First-principles data

formula & symmetry & system & theory & remark & result \\
\hline
Ru & P6$_{3}$/mmc & cleavage along a (0001) plane doped with Cu at Ru sites, Cu areal density 3.95 nm⁻², i.e. 1 per 4 in-plane primitive cells, uncharged cell, interlayer spacing 2.13 Å at the cut & RPBE on rescaled r²SCAN geometries & not checked against measurements & change in rigid work of separation per Cu atom relative to the pure crystal -1.06 eV; σ$_{max}$ of the rigid traction–separation curve (estimated at the r²SCAN peak position) 30.7 GPa; relative change in peak traction compared with the pure crystal, estimated at the r2SCAN peak opening -11.9 % \\
HCHO* dissociation to HCO* + H* on Si-terminated RhSi(011), a MnP-type structure indexed with b < a < c & - & - & optB88-vdW//rev-vdW-DF2 & not checked against measurements & reaction energy with each species adsorbed separately 0.40 eV \\
the reaction Mo(CO)6* → Mo(CO)5* + CO* on Mo(321) & - & - & harmonic transition-state theory on optB88-vdW//rev-vdW-DF2 & the same calculation in rev-vdW-DF2 missed its lab check on barriers; no saddle, as the path falls straight to the products & log10(k$_{f}$/s⁻¹) at 200 °C 9.4; log10(k$_{f}$/s⁻¹) at 300 °C 10.0; log10(k$_{f}$/s⁻¹) at 400 °C 10.5; log10 of the backward rate constant in site⁻¹ s⁻¹ at 300 °C and unit coverages 1.1; log10 of the reaction probability per incident gas molecule at 300 °C 0.0 \\
a-InGaZnO (In:Ga:Zn = 1:3:2) & - & Ga atom (neighbours O at 1.87, 1.88 and 1.92 Å; H at 1.59 Å; nearest metal Zn at 2.85 Å; 1.59 Å from the defect) at an O vacancy holding two H (charge +2; as one H on metal and a hydroxyl; the missing O was bonded to 1 Ga and 3 Zn; nearest metals Ga at 1.7 Å, Zn at 2.1 Å, Zn at 2.2 Å, Zn at 2.7 Å and Ga at 3.0 Å) & LAK on r²SCAN geometries & such values missed their lab check; a learned potential made the glass; includes a lasting rearrangement of the glass & quadrupole interaction constant C_Q of the ⁷¹Ga nucleus -10.4 MHz; quadrupole asymmetry parameter η 0.61 \\
a-HfO$_{2}$ with a surface OH coverage of 6.7 per nm² & - & reaction [CH3O3S]* + HfCp(NMe2)3 → NMe2* + [CH3O3S]Hf(C5H5)(NMe2)2* (HfCp(NMe2)3 = (cyclopentadienyl)tris(dimethylamido)hafnium) at a full inhibitor layer of methanesulfonic acid (bound by MeSO3H + OH* → CH3SO3* + H2O; 4.2 per nm²), supercell area of 1.19 nm² & ωB97M-V//r²SCAN+rVV10 & not checked against measurements; in the adsorbed product the ligand only bridges to the surface; one patch of a glass that a learned potential made; other bonds change too & reaction energy before product desorption, relative to the separated reactants -0.52 eV \\
elementary step CFO* + * → CO* + F* on Ir(211) & - & - & rev-vdW-DF2 & not checked against measurements & reaction energy with each species adsorbed separately -1.00 eV \\
aqueous-phase deprotonation [Co(C$_{3}$H$_{4}$N$_{2}$)(H$_{2}$O)$_{5}$]³⁺ → [Co(C$_{3}$H$_{3}$N$_{2}$)(H$_{2}$O)$_{5}$]²⁺ + H⁺ & - & ligand, in any protonation state: imidazole & PBE0-D3(BJ)/SMD//B3LYP-D4 with 12 explicit outer waters & the same calculation in ωB97M-V/SMD missed its lab check; the method's mean absolute error on like measurements is 2.2 log units; a ligand is largely a radical, so the oxidation state is only formal; a species may have a lower form & pKa (25 °C) -5.1 \\
F⁻-assisted reaction SiF$_{3}$-OSi(OH)$_{3}$ + H2O (aq, Si-O cleavage, SiO$_{2}$ cluster model) & - & with 3 extra explicit water molecules and 1 M etchant, via an associative route other than the lowest route identified & ωB97M-V/C-PCM//B3LYP-D4 & this method missed its lab check & Gibbs free energy of activation ΔG‡ at 25 °C for the greatest climb from the reactants or any previously reached minimum 69.0 kJ/mol \\
2L MoSe$_{2}$ (R-type, AbA BcB → AbA CaC sliding) & - & in-plane lattice strained +4% along both axes, site letters run upward, cations lowercase and anions uppercase & r²SCAN+rVV10 & not checked against measurements & shear-type domain boundary energy (Frenkel-Kontorova) 0.818 eV/nm; energy per unit length of a tensile strain soliton (FK model) 1.330 eV/nm; domain wall width w$_{tensile}$ (FK model) 5.61 nm \\
bare Cu(111) slab & - & Cl atom (bonded to Zr, and to Cu of the surface; one of 4 alike) of intact adsorbed ZrCl4, at a coverage of 1.14/nm² & r²SCAN ΔSCF on r²SCAN+rVV10 geometries & not checked against measurements & Cl 2p3/2 BE shift (after adding the work function of the surface without adsorbates, reference: Cl attached to Zr in ZrCl$_{4}$ vapor) -2.71 eV; Cl 2p3/2 initial-state shift vs. Zr-bound Cl in ZrCl$_{4}$(g), adsorbate-free surface work function added -0.20 eV; final-state term of ΔBE(Cl 2p3/2) vs. Cl bonded to Zr in gas-phase ZrCl$_{4}$, after adding the work function Φ of the adsorbate-free surface -2.51 eV \\
polar orthorhombic (Pca21) Hf0.5Zr0.5O2 with Ti on 18.8% of the cation sites & - & stress-free, one quasi-random Hf13Zr13Ti6O64 cell, uniform polarization reversal through the tetragonal structure & DFT-LDA & the same calculation in r2SCAN+rVV10 missed its lab check; the tetragonal structure is distorted; real films switch at far lower fields & E$_{c}$,int from the path's maximum slope, forward direction 15.8 MV/cm; ideal coercive field from the steepest point of the switching energy profile, backward 10.8 MV/cm \\
the gas-phase reaction Cu(hfac)2(NHMe2) → Cu(hfac)2 + HNMe2 & - & hfac: hexafluoroacetylacetonato & a collision-limit estimate on ωB97M-V//PBE0-D3(BJ) & not checked against measurements & log10 of the upper limit to the high-pressure-limit rate constant (s⁻¹) at 200 °C 8.8; log10 of the upper limit to the high-pressure-limit rate constant (s⁻¹) at 300 °C 10.4; log10 of the upper limit to the high-pressure-limit rate constant (s⁻¹) at 400 °C 11.6 \\
a-InGaZnO (In:Ga:Zn = 2:2:1) & - & In atom (with a share of the trapped electrons; neighbours O at 2.11, 2.21, 2.27 and 2.27 Å; nearest metal Ga at 2.58 Å; 4.55 Å from the defect) at interstitial H (charge -1; as a hydroxyl; nearest metals Zn at 2.4 Å, Ga at 2.5 Å, In at 2.5 Å, In at 3.0 Å and Ga at 3.2 Å) & r2SCAN meta-GGA & a learned potential made the glass; it may ionize in a larger cell; metals trap two of the electrons, and in HSE06 such forms are almost never as stable as charge +1 & defect-induced increase in the s-electron population of the atom's sphere 0.16 \\
gaseous CrO2HEt & - & name: ethylhydridodioxochromium & ωB97M-V//ωB97X-D3(BJ) & - & Cr 3d weight in the excess-electron MO of the rearranged anion 76 %; O 2p weight in the excess-electron MO of the rearranged anion 15 %; contribution from outside the free atoms' occupied shells to the added electron's orbital in the rearranged anion 5 %; rms radius of the added electron's orbital after rearrangement of the anion 1.1 angstrom \\
3C-SiC & - & erbium on the silicon site & r2SCAN meta-GGA & - & net atomic charge of Er from Bader analysis, defect charge state +1 1.74 e; net atomic charge of Er from Bader analysis, defect charge state 0 1.71 e; net atomic charge of Er from Bader analysis, defect charge state -1 1.69 e \\
the reaction Ti(CH3CH(CH3)O)4(NH3)* → Ti(CH3CH(CH3)O)4(NH2)* + H* on N/Ti-terminated TiN(100) & - & - & harmonic transition-state theory on rev-vdW-DF2 & this method missed its lab check on barriers; the barrier may be too low, as DFT didn't follow the whole path & log10(k$_{f}$/s⁻¹) at 200 °C -10.5; log10(k$_{f}$/s⁻¹) at 300 °C -6.3; log10(k$_{f}$/s⁻¹) at 400 °C -3.4; log10 of the backward rate constant in site⁻¹ s⁻¹ at 300 °C and unit coverages -8.0 \\